Computed values

With r2SCAN meta-GGA, we obtain for Ir-site Pb in A15 Nb<sub>3</sub>Ir (1 in 8) a cell parameter a of 5.173 Å, an average bond length at the dopant site (12 nearest neighbors) of 2.961 Å and a volume change per atom of 1.404 %. With r2SCAN meta-GGA, we obtain for a (100) film of SrScSn (about 7 Å thick (on the ordered crystal's own axes)) a work function of 3.2 eV. Calculations on Ge-site Si (7-fold site) in tetragonal ZrNi<sub>2</sub>Ge<sub>3</sub> [#139] (1 in 12) with PET-MAD-S 1.6 (machine-learned potential) yield a substitution energy of -0.3 eV. With HSE06 hybrid DFT, we obtain for hexagonal ScPtSn [#186] a density of states within about 0.2 eV of the Fermi energy of 0.559 states/eV per atom. Calculations on the (10-10) face of hexagonal Y<sub>3</sub>PdIn<sub>2</sub>Al<sub>3</sub> [#189] (6.2 Å film) with HISS (remark: doubtful: it includes the strain energy of another functional's geometry) yield a surface formation energy of 1.3 J m⁻². With HSE06 hybrid DFT, we obtain for monoclinic Ag<sub>4</sub>Cd<sub>2</sub>SnGeS<sub>8</sub> [#6] a calculated band gap of 1.6 eV. Calculations on As substituting for Ti in delta′-Ti2N [I41/amd] (1 in 20) with vdW-DF2 yield a density of states within about 0.4 eV of the Fermi energy of 0.596 states/eV per atom. Calculations on a neutral Ti vacancy in hexagonal Ti<sub>3</sub>Ta<sub>2</sub>Ge<sub>3</sub> [#193] (32-atom cell, from the pure elements) with HSE06 hybrid DFT (remark: doubtful: it includes the strain energy of another functional's geometry) yield a formation energy of 2.7 eV. With r2SCAN meta-GGA, we obtain for orthorhombic Fe<sub>5</sub>CoPd<sub>4</sub> [#47] a net spin moment of 1.9 μ_B/atom. Calculations on monoclinic MnCoFe<sub>6</sub>Pd<sub>2</sub>Ni<sub>2</sub> [#6] with DFT (PBEsol) (remark: doubtful) yield an average volume per atom of 12 Å³/atom. Calculations on W substituting for Mo (site 1 of 2) in Ta4NbMo2C7 [Cm] (1 in 6) with DFT (PBEsol) yield a substitution energy of 0.1 eV. With PBEsol+DMFT, we obtain for Sc3CoCu2 [Cmmm] a maximum dynamically screened moment of a d shell in the paramagnetic state of 0.223 μB, a max. instantaneous d moment of 1.429 μB and an effective mass enhancement of 1.162.